crystal & symmetry & system & theory & remark & result \\
\hline
Al1 Pt2 & Pmma & under biaxial strain of +3% in the (001) plane & WC & - & DOS within ~0.4 eV of E$_{F}$ 0.281 states/eV per atom \\
Ni7 Pt5 & C222 & - & EV93 & - & DOS within ~0.4 eV of E$_{F}$ 1.318 states/eV per atom; spin polarization near the Fermi level -58.41 %; maximum local spin moment 0.827 μ_B \\
S2 Se1 Sn2 Te1 & Pmc2$_{1}$ & - & r²SCAN+rVV10 & - & DOS within ~0.4 eV of E$_{F}$ 0.118 states/eV per atom \\
ordered W$_{0.75}$Mo$_{0.25}$Si$_{2}$ & Cmmm & under biaxial strain of +1.2% in the (010) plane & DFT-r2SCAN & - & DOS within ~0.4 eV of E$_{F}$ 0.105 states/eV per atom; strain energy per atom 6.121 meV per atom; half-trace of the in-plane stress tensor (compression negative) 6.037 GPa \\
Co3 Fe2 Mn3 & Pmm2 & - & DFT-r2SCAN & doubtful & DOS within ~0.4 eV of E$_{F}$ 0.826 states/eV per atom; spin polarization near the Fermi level 4.57 %; maximum local spin moment 2.845 μ_B \\
Pd3 Se4 & Fd$\bar{3}$m & - & MS2 & - & DOS within ~0.4 eV of E$_{F}$ 0.484 states/eV per atom \\
Co3 Ni1 Si4 Zr4 & Pm & +2.25% shear, axes [010] and [001] & OFR2 & - & DOS within ~0.4 eV of E$_{F}$ 0.686 states/eV per atom \\
Co1 Ni4 Si10 & C2/m & -3% axial strain in the [001] direction & r²SCAN+rVV10 & - & DOS within ~0.4 eV of E$_{F}$ 0.199 states/eV per atom \\
Ga1 Nb2 Sn3 & Fdd2 & - & DFT-r2SCAN & - & DOS within ~0.4 eV of E$_{F}$ 0.489 states/eV per atom \\
Al5 Co3 Ge1 Ir3 & Cmm2 & - & DFT (LDA) & - & DOS within ~0.4 eV of E$_{F}$ 0.455 states/eV per atom; spin polarization near the Fermi level 3.58 %; maximum local spin moment 0.368 μ_B \\
Cu1 Fe1 Si1 & Cmcm & at 16 GPa & DFT-r2SCAN & - & DOS within ~0.4 eV of E$_{F}$ 0.412 states/eV per atom; maximum local spin moment 2.160 μ_B \\
Co8 Cu4 Si1 Sn3 & R$\bar{3}$m & at 4 GPa & DFT-r2SCAN & - & DOS within ~0.4 eV of E$_{F}$ 0.903 states/eV per atom; spin polarization near the Fermi level -51.73 %; maximum local spin moment 1.093 μ_B \\
Ag3 Bi1 O4 & Amm2 & - & mBEEF & - & DOS within ~0.4 eV of E$_{F}$ 0.494 states/eV per atom \\
Co3 Lu2 Ni1 Si4 & C222 & - & DFT-HSE06 & - & DOS within ~0.4 eV of E$_{F}$ 0.373 states/eV per atom \\
Ge5 Hf1 Rh10 & Pm & - & DFT-r2SCAN & - & DOS within ~0.4 eV of E$_{F}$ 0.456 states/eV per atom \\
Co8 Nb3 Zn1 & P3m1 & - & HISS & doubtful: it relaxed to a cell whose proportions differ from the given one's by over 8% & DOS within ~0.4 eV of E$_{F}$ 0.361 states/eV per atom; spin polarization near the Fermi level 3.96 %; maximum local spin moment 2.138 μ_B \\
In2 La2 Mg1 Zn1 & C2/m & - & r²SCAN+SOC & - & DOS within ~0.4 eV of E$_{F}$ 0.827 states/eV per atom \\
MgCoNi3O8 & R-3m & -1.5% biaxial strain in the (11-20) plane & HISS & doubtful: the cells may differ in a second way, such as a distortion that only some of them made, so their differences needn't come from the stated change & DOS within ~0.4 eV of E$_{F}$ 0.252 states/eV per atom; strain energy per atom -1.661 meV per atom; half-trace of the in-plane stress tensor (compression negative) -4.772 GPa \\
UIr6Ge6 & P6/mmm & - & PBEsol+SOC & not the ground state & DOS within ~0.4 eV of E$_{F}$ 0.697 states/eV per atom; maximum local spin moment 1.521 μ_B; maximum absolute m$_{orb}$ over all atomic sites 1.903 μ_B \\
Co10 Mn8 Ni1 Pd1 & I4/mmm & under biaxial strain of -1.2% in the (001) plane & DFT-PBEsol & - & DOS within ~0.4 eV of E$_{F}$ 1.133 states/eV per atom; spin polarization near the Fermi level 27.47 %; maximum local spin moment 2.682 μ_B; strain energy per atom 2.509 meV per atom; half-trace of the in-plane stress tensor (compression negative) -2.946 GPa \\
Al3 Cr1 & I4/mmm & - & r²SCAN+rVV10 & - & DOS within ~0.4 eV of E$_{F}$ 0.297 states/eV per atom; maximum local spin moment 2.858 μ_B \\
Au1 In8 Sc2 & P4/mmm & - & DFT-r2SCAN & - & DOS within ~0.4 eV of E$_{F}$ 0.411 states/eV per atom \\
Co1 Os1 Zr2 & R$\bar{3}$m & under biaxial strain of -1.5% in the (110) plane & DFT-PBEsol & not the ground state & DOS within ~0.4 eV of E$_{F}$ 0.667 states/eV per atom; maximum local spin moment 0.816 μ_B; strain energy per atom 6.687 meV per atom; half-trace of the in-plane stress tensor (compression negative) -4.315 GPa \\
Hf1 Mo1 Si1 & Pnma & - & SCAN & - & DOS within ~0.4 eV of E$_{F}$ 0.405 states/eV per atom \\
Nb2 S1 Se9 Sn3 & P3m1 & - & TM & - & DOS within ~0.4 eV of E$_{F}$ 0.293 states/eV per atom \\
Pd2Cu13 & P-1 & +3% biaxial strain in the (001) plane, other dimensions held & GAM & - & DOS within ~0.4 eV of E$_{F}$ 0.319 states/eV per atom \\
NiCu10Al3 & P3m1 & - & WC & - & DOS within ~0.4 eV of E$_{F}$ 0.416 states/eV per atom \\
B4 Co3 Fe4 Pd1 & Amm2 & - & DFT-PBEsol & - & DOS within ~0.4 eV of E$_{F}$ 0.900 states/eV per atom; spin polarization near the Fermi level -31.84 %; maximum local spin moment 1.877 μ_B \\
Fe1 Pd3 Pt5 & Imm2 & FM spin arrangement & DFT-HSE06 & - & DOS within ~0.4 eV of E$_{F}$ 0.467 states/eV per atom; spin polarization near the Fermi level -34.76 %; maximum local spin moment 3.818 μ_B \\
Cu4 Mg1 P2 & P4$_{2}$/mnm & - & DFT-HSE06 & doubtful & DOS within ~0.4 eV of E$_{F}$ 0.084 states/eV per atom \\
Al3 Bi2 P3 S3 & Pmm2 & using the In$_{2}$Al$_{3}$P$_{3}$S$_{3}$ cell parameters & LAK & - & DOS within ~0.4 eV of E$_{F}$ 0.105 states/eV per atom \\
ordered Be$_{2}$Hf$_{0.25}$Ti$_{0.75}$ & Fmmm & - & r²SCAN+SOC & - & DOS within ~0.4 eV of E$_{F}$ 0.568 states/eV per atom \\